Simulation summary

| Compound | Space group | Method | Remark | Result |
|---|---|---|---|---|
| Sn2Nb3TiB2 | P3m1, #156 | r²SCAN | - | mean Bader charge (Ti) 1.42 e; mean Bader charge (Nb) 1.12 e; mean Bader charge (Sn) -0.69 e; mean Bader charge (B) -1.70 e |
| Ca2Ni7GaP3 | I-4m2 | r²SCAN | - | mean Bader charge (Ca) 1.38 e; mean Bader charge (Ni) -0.10 e; mean Bader charge (Ga) 0.37 e; mean Bader charge (P) -0.82 e |
| Pd13Se2 | P-1, #2 | r²SCAN | metallic, and in good metals electrons carry most of the heat | bulk over shear modulus 5.67; longitudinal sound speed 3.95 km/s; transverse sound speed 1.49 km/s; mean sound speed 1.69 km/s; Debye temperature 202 K; minimum lattice thermal conductivity 0.62 W/(m K) |
| Ga8Co4La | I4/mmm, #139 | r²SCAN | - | formation energy -0.27 eV per atom |
| CsYVBr6 | P312 | r2SCAN+U+rVV10 | - | nearest neighbours (V–Br) 2.66 Å; nearest neighbours (Y–Br) 2.79 Å; nearest neighbours (Cs–Br) 3.56 Å |
| C11H9N5S | P-1, #2 | r2SCAN+rVV10 | - | gap slope with pressure -127 meV/GPa; calculated gap slope with log volume 1.33 eV; calculated least direct gap slope with log volume 0.98 eV; hydrostatic bulk modulus 10.4 GPa |
| Zn8CuRh2 | Immm, #71 | r²SCAN | - | nearest neighbours (Cu–Zn) 2.40 Å; nearest neighbours (Zn–Zn) 2.53 Å; nearest neighbours (Rh–Zn) 2.54 Å |
| C8H6N4O8 | P21/c, #14 | r2SCAN+rVV10 | - | hole mass (along a) 2.9 m_e; hole mass (normal to the ab plane) 47 m_e |
| CuRb4CsP2 | P63/mmc, #194 | r2SCAN+rVV10 | - | quadrupole coupling size (Cu) 58.5 MHz; highest NQR line (Cu) 29.2 MHz; field gradient Vzz (P) -0.23 ×10²¹ V/m²; field gradient's asymmetry (P) 0.00 |
| IrCuBiO5 | P-1, #2 | r2SCAN+U | - | states at the Fermi level 0.27 per eV per atom |
| Mn2Rh2O7 | Fd-3m | r2SCAN+U | - | reflectance (450 nm) 13 %; reflectance (550 nm) 18 %; reflectance (633 nm) 35 %; reflectance (650 nm) 36 % |
| Ga3Ca2Sr | Cmmm, #65 | r²SCAN | - | interband ε2 (3 eV) 7.7; interband ε2 (5 eV) 4.3 |